Simulation summary

## C14 HfAl2, Ti(Hf) center, sublattice concentration 1/12
vdW-DF-cx results
DOS near EF (about ±0.4 eV): 0.368 states/eV per atom

## TaWC [P3m1], neutral Vac(Ta) center, cell size N_atoms = 27
PBEsol results
DOS near EF (about ±0.4 eV): 0.430 states/eV per atom

## AlB2-type vanadium diboride
PBE results
DOS near EF (about ±0.4 eV): 0.414 states/eV per atom

## B20 nickel monosilicide, Ga(Si) center, sublattice concentration 1/16
PBE results
remark: doubtful: the average over energy may be far from the value at the Fermi level itself, and can even change the other way
DOS near EF (about ±0.4 eV): 0.366 states/eV per atom

## Hf2TiN3 [P-3m1]
PBE results
DOS near EF (about ±0.4 eV): 0.345 states/eV per atom

## chromium monoarsenide [Pnma]
r2SCAN results
DOS near EF (about ±0.4 eV): 0.440 states/eV per atom
spin polarization P close to the Fermi level: 45.75 %
maximum site-projected spin moment: 3.102 μ_B
lab value: ordered moment = 1.7 μB (MnP type, for Cr, double-helical magnetic order)

## Si2CGe [P3m1], P(C) center (site 1 of 2), sublattice concentration 1/8
GFN1-xTB (tight binding) results
DOS near EF (about ±0.4 eV): 0.136 states/eV per atom

## Ta5TiC6 [Cmmm]
PBE results
remark: doubtful
DOS near EF (about ±0.4 eV): 0.303 states/eV per atom

## TiBiRu2O6 [R3]
PBEsol results
remark: doubtful
DOS near EF (about ±0.4 eV): 0.415 states/eV per atom
spin polarization P close to the Fermi level: -38.94 %

## NaCl-type lanthanum monoantimonide
PBE+D3(BJ) results
DOS near EF (about ±0.4 eV): 0.170 states/eV per atom

## TaNbVN3 [P3m1]
PBEsol results
DOS near EF (about ±0.4 eV): 0.146 states/eV per atom

## vanadium(III) oxide bromide, Cl(O) center in a sheet, doped with 12.5% chlorine
PBE results
DOS near EF (about ±0.4 eV): 0.715 states/eV per atom
spin polarization P close to the Fermi level: 99.99 %
net magnetic moment of the simulation cell (spin only): 17 μ_B
maximum site-projected spin moment: 2.187 μ_B

## NbMo2CN2 [P3m1], F(C) center, sublattice concentration 1/4
r2SCAN results
DOS near EF (about ±0.4 eV): 0.406 states/eV per atom

## CdGeBi2 [P-4m2], Sn(Bi) center, doped with 6.25% tin
SCAN results
DOS near EF (about ±0.4 eV): 0.417 states/eV per atom

## SrAg5 [P6/mmm], K(Sr) center, doped with 25% potassium
r2SCAN+rVV10 results
DOS near EF (about ±0.4 eV): 0.323 states/eV per atom

## MoAl5 [P6322], Ga(Al) center (site 2 of 3), sublattice concentration 1/30
SCAN results
DOS near EF (about ±0.4 eV): 0.198 states/eV per atom

## MnIrB2P2 [P1], S(B) center (6-fold site), sublattice concentration 1/12
r2SCAN results
DOS near EF (about ±0.4 eV): 0.269 states/eV per atom
spin polarization P close to the Fermi level: 10.83 %
net magnetic moment of the simulation cell (spin only): 9.309 μ_B
maximum site-projected spin moment: 2.751 μ_B

## Hf2ZrCN2 [P3m1], neutral Hf vacancy (next to 3 C and 3 N), 24-atom cell
BLYP results
DOS near EF (about ±0.4 eV): 0.169 states/eV per atom

## MgIn3 [R-3m]
PBE results
DOS near EF (about ±0.4 eV): 0.428 states/eV per atom
highest zone-center phonon frequency of the computed cell: 153.6 cm⁻¹

## vanadium disilicide [P3112], As(Si) center, sublattice concentration 1/18
PBE results
DOS near EF (about ±0.4 eV): 0.477 states/eV per atom

## LaAl2Pb2 [P-3m1], neutral Al(Pb) center, cell size N_atoms = 30
PBE results
DOS near EF (about ±0.4 eV): 0.484 states/eV per atom

## SnReS3Se [P3m1], W substituting for Sn, 1 in 4
SCAN results
DOS near EF (about ±0.4 eV): 0.366 states/eV per atom

## C15 HfNi2 [Fd-3m], Au substituting for Ni, 1 in 16
PBE results
DOS near EF (about ±0.4 eV): 0.788 states/eV per atom

## breithauptite (NiSb) [P63/mmc], Fe substituting for Ni, 12.5% Fe
PBEsol results
DOS near EF (about ±0.4 eV): 0.584 states/eV per atom